First-principles data

Crystal, Space group, Functional, Result
Sc4MgAg5, P4/mmm, r2SCAN meta-GGA, EFG V_zz (Mg) -0.40 ×10²¹ V/m²; Mg-site field-gradient asymmetry parameter 0.00; absolute value of the nuclear quadrupole coupling constant of magnesium 1.91 MHz; highest zero-field quadrupole resonance frequency of the Mg nuclei 0.574 MHz
RaPb2As2, R-3m, r2SCAN+rVV10, EFG V_zz (Ra) -10.1 ×10²¹ V/m²; Ra-site field-gradient asymmetry parameter 0.00; EFG V_zz (Pb) -9.56 ×10²¹ V/m²; Pb-site field-gradient asymmetry parameter 0.00; EFG V_zz (As) -6.46 ×10²¹ V/m²; As-site field-gradient asymmetry parameter 0.00
Fe5ZrP3, Pnma, r2SCAN meta-GGA, EFG V_zz (Zr) -2.22 ×10²¹ V/m²; Zr-site field-gradient asymmetry parameter 0.48; absolute value of the nuclear quadrupole coupling constant of zirconium 9.47 MHz; highest zero-field quadrupole resonance frequency of the Zr nuclei 2.73 MHz
GaZnPd2Sr, I-4m2, r2SCAN meta-GGA, EFG V_zz (Ga) -1.60 ×10²¹ V/m²; Ga-site field-gradient asymmetry parameter 0.00; absolute value of the nuclear quadrupole coupling constant of gallium 6.61 MHz; highest zero-field quadrupole resonance frequency of the Ga nuclei 3.30 MHz